First-principles data

Q: What does N12-SX give for the (11-20) surface of LaTlSSe in R3m (10.7 Å film)?
A: The ionisation energy is 4.44 eV.

Task: estimate the DFT (PBEsol) result for the (110) surface of CsSnS3 in P-1 (7.2 Å film).
Answer: ionisation energy 5.09 eV

Q: What does HLE16 give for the (11-20) surface of CdZn3Te4 in R3m (4.4 Å film)?
A: The ionisation energy is 6.89 eV.

Task: estimate the TASK result for a 2D form of ZrS2Br2.
Answer: ionisation energy 6.50 eV